Ti3VN4 (Cmmm, no. 65) | r2SCAN | states at the Fermi level 0.32 per eV per atom
CaCu4Ga6 (P-6m2) | r2SCAN | field gradient Vzz (Ca) -1.17 ×10²¹ V/m² | field gradient's asymmetry (Ca) 0.00 | quadrupole coupling size (Ca) 1.15 MHz | highest NQR line (Ca) 0.247 MHz
Ba3HfIr2O9 (P63/mmc, no. 194) | r2SCAN | reflectance (450 nm) 13 % | reflectance (550 nm) 28 % | reflectance (633 nm) 24 % | reflectance (650 nm) 22 %
C2H4CdIN5 (P21/c, no. 14) | r2SCAN+rVV10 | mean Bader basin volume (Cd) 19.7 Å³ | mean Bader basin volume (C) 5.0 Å³ | mean Bader basin volume (N) 14.9 Å³ | mean Bader basin volume (H) 3.7 Å³ | mean Bader basin volume (I) 52.9 Å³
FrLiMnS2 (I-4m2, no. 119) | r2SCAN+rVV10 shifted to the HSE06 gap | onset of direct absorption at 1 per μm 3.79 eV | theoretical onset above band gap 0.33 eV | onset of direct absorption at 10 per μm 4.15 eV | direct absorption at 589 nm 0.00 per μm | efficiency of an ideal solar cell 0.5 μm thick by direct absorption 0.3 %
KH4C2PO6 (P21, no. 4) | HSE06 | theoretical least direct gap 7.14 eV | theoretical band gap with spin-orbit coupling 7.08 eV
Cs2HfIBr5 (I4mm, no. 107) | r2SCAN+rVV10 | theoretical band gap 3.0 eV
KSc(SO4)2 (P-3m1, no. 164) | r2SCAN shifted to the HSE06 gap | onset of direct absorption at 1 per μm 6.27 eV | theoretical onset above band gap 0.15 eV | onset of direct absorption at 10 per μm 6.58 eV | direct absorption at 589 nm 0.00 per μm | efficiency of an ideal solar cell 0.5 μm thick by direct absorption 0.0 %